| Crystal | Symmetry | Method | Magnetization M [μ_B/atom] | measured |
|---|---|---|---|---|
| orthorhombic Pt3Sn2Sb | Cmcm, no. 63 | r2SCAN | 0.00 | - |
| cubic Pd7Te | Fm-3m, no. 225 | r2SCAN | 0.00 | - |
| orthorhombic Hf4BN2 | Cmcm, no. 63 | r2SCAN+rVV10 | 0.00 | - |
| trigonal LiGeSbTe3 | P3m1, no. 156 | r2SCAN+rVV10 | 0.00 | - |
| tetragonal PuRu2Si2 | I4/mmm, no. 139 | r2SCAN | 0.00 | - |
| Ag18Bi5WSe18 | P1 | r2SCAN+rVV10 | 0.07 | - |
| tetragonal TaTe4 | P4/mcc, no. 124 | PBEsol | 0.00 | - |
| cubic La3AsS3 | P2_13, no. 198 | r2SCAN | 0.00 | - |
| Heusler Rh2MnGe | Fm-3m | r2SCAN | 1.25 | saturation moment per atom = 1.07 μB (L21, spontaneous magnetisation at 4.2 or 5 K) |
| orthorhombic Hf2BN | Cmcm, no. 63 | r2SCAN+rVV10 | 0.00 | - |
| orthorhombic La2CoO4 | - | PBE0 | 0.00 | - |
| monoclinic Cu2ZnGeTe2S2 | C2, no. 5 | r2SCAN+rVV10 | 0.00 | - |
| triclinic Cu23Ag17 | P1, no. 1 | revTPSS | 0.00 | - |
| scheelite-type BaWO4 | I4_1/a, no. 88 | r2SCAN+rVV10 | 0.00 | - |
| tetragonal Ti4Cu2In5 | I4/mmm, no. 139 | r2SCAN | 0.00 | - |
| monoclinic Ag2CdSiTeSe3 | Cm, no. 8 | HSE06 | 0.00 | - |